First-principles data

Compound  Functional  Remark  d(Ti–N) at the transition state for the bond being cleaved [Å]  q_ads(TS), net Bader charge [e]  ZPE correction to the forward barrier [eV]
reaction Ti(N(CH3)2)Cl* → TiCl* + N(CH3)2* on Si/Ti-terminated C54-TiSi2(131) (axes a < b < c)  rev-vdW-DF2  the saddle has no imaginary mode on a rigid slab  3.32  0.22  -0.02